DFT results

compound, symmetry, system, theory, work function [eV]
NiSbTe, P2_13, "(001) facet, thickness t = 6.3 Å", hybrid DFT (HSE06), 4.63
Ru3TaGe2, -, "(101) film, approximately 11 Å thick, indexed in the unit cell of the ordered structure", hybrid DFT (HSE06), 4.60